Calculated properties

## Cu₂O(100) with 5.6 bridging OH/nm² (model of native copper oxide), reaction C5H7O2* + H2 → Hacac + H* at a full inhibitor layer of acetylacetone (enol) (bound by Hacac + OH* → C5H7O2* + H2O; 2.8 per nm²), 1.43 nm² cell, gas at 10 Pa
transition-state theory on optB88-vdW//r²SCAN+rVV10 results
remark: r2SCAN+rVV10 missed its lab check on layers' densities and losses; a higher saddle may lie on the way
Arrhenius activation energy of the reaction from the adsorbed state at 250 °C: 1.01 eV
decadic logarithm of the rate coefficient in s⁻¹ for reaction out of the adsorbed state at 250 °C: 0.4
base-10 logarithm of the reverse rate coefficient in s⁻¹ at 250 °C: 4.1
log10 γ (γ = reaction probability per collision) at 250 °C: -12.0

## amorphous SiO2 with 4.1 OH per nm², reaction C2H5O* + H2 → EtOH + H* at a full inhibitor layer of ethanol (bound by EtOH + OH* → C2H5O* + H2O; 3.4 per nm²), 1.45 nm² cell, gas at 10 Pa
transition-state theory on rev-vdW-DF2//r²SCAN+rVV10 results
remark: r2SCAN+rVV10 missed its lab check on layers' densities and losses; one patch of a glass that a learned potential made; the saddle covers only part of the step; the slab has a lower form
Arrhenius activation energy of the reaction from the adsorbed state at 250 °C: 2.20 eV
decadic logarithm of the rate coefficient in s⁻¹ for reaction out of the adsorbed state at 250 °C: -11.1
base-10 logarithm of the reverse rate coefficient in s⁻¹ at 250 °C: 0.6
log10 γ (γ = reaction probability per collision) at 250 °C: -23.1